DFT results

the study of a defect (r2SCAN, against HSE06's band edges, with one trapped carrier's self-interaction removed) gives phosphorus at the chromium position in PbCrO4 (lead(II) chromate) in I41/amd, #141 a formation energy of the defect with the Fermi level at mid-gap, under growth conditions that favour it of 1.03 eV.

the study of a defect (r2SCAN+rVV10, against HSE06's band edges, with one trapped carrier's self-interaction removed) predicts that nitrogen at the oxygen position in O8Sn3Ta2 in C2/c, #15 has a formation energy of the defect with the Fermi level at mid-gap, under growth conditions that favour it of 2.00 eV.

r2SCAN+rVV10 gives As4Ca4Sn in P-421c, #114 a volume per atom of 27 Å^3/atom.

DFT-r2SCAN predicts that GeKNa3Nb2O12Te in C2/m, #12 has a net magnetic moment μ of 0.0 μB/atom.

r2SCAN+rVV10 predicts that the Nb3Os8Sc3Sn2(210) surface in Pm-3m, #221 has a surface formation energy of 3.0 J m-2.

r2SCAN+rVV10 gives ordered ZnSe0.25S0.75 in P3m1, #156 a volume per atom of 20 Å^3/atom.

r2SCAN+rVV10 gives AlAsGe2O8 in C2/c, #15 an E_f of -2.0 eV atom⁻¹.

DFT-r2SCAN predicts that the Ir6Th2Y5(001) surface in I4/mmm, #139 has a work function of 3.8 eV.

r2SCAN+rVV10 predicts that the Mg2N2Sr(01-11) surface in P-3m1, #164 has a surface formation energy of 1.0 J m-2.

DFT-r2SCAN gives CsGaS2-mC16 in C2/c, #15 an electronic part of the relative permittivity at the r²SCAN level of 3.45.

r2SCAN+rVV10 predicts that the GdPb11SbTe17(1-10) surface in P1, #1 has a surface formation energy of 0.4 J m-2.

HSE06+D3 predicts that HInO5Se in P21/c, #14 has an E_f of -1.1 eV atom⁻¹.

DFT-r2SCAN predicts that AgCO3 in Cmcm, #63 has a theoretical density of 4.67 g/cm^3, a decomposition energy (negative if stable) of 33 meV/atom, an E_coh of 4.67 eV atom⁻¹ and a D(E_F) of 0.27 per eV per atom.

DFT-r2SCAN predicts that Cu7Na6O14 in C2/m, #12 has a K_0 of 56 GPa.

DFT-r2SCAN predicts that WPt in R-3m has a net magnetic moment μ of 0.0 μB/atom.

DFT-r2SCAN predicts that MgNiSi in Pnma has a shear modulus G of 61 GPa and a modulus of elasticity of 156 GPa.

r2SCAN+rVV10 gives the As2Co4GaGe(011) surface in Pm, #6 a surface formation energy of 1.7 J m-2.

DFT-r2SCAN gives stishovite (silicon(IV) oxide) an E_f of -2.9 eV atom⁻¹. Measurements on it find a formation enthalpy of -874.4 kJ/mol (stishovite, 298 K).

RPBE gives AlMoSi in P3212, #153 a RPBE-calculated hydrogen adsorption energy ΔE_H* of -0.39 eV, a RPBE-calculated nitrogen adsorption energy ΔE_N* of -0.88 eV and a ΔE_H* − ΔE_N* (RPBE) of 0.49 eV.

DFT-r2SCAN predicts that Bi2HgIr7Rh2Sn8 in R-3m, #166 has a volume per atom of 21 Å^3/atom.

DFT-HSE06 gives AlBeF5 in Pnma, #62 a computed energy gap of 10.7 eV.

DFT-r2SCAN gives the (021) surface of CoScO3 in Pnma (no spin) a surface formation energy of 2.1 J m-2.

DFT-r2SCAN gives Al2InZr in P4/mmm, #123 a K_0 of 100 GPa.

DFT-r2SCAN gives AlBaGaMg2N4 in I-4, #82 a computed direct gap E_g^dir of 2.85 eV.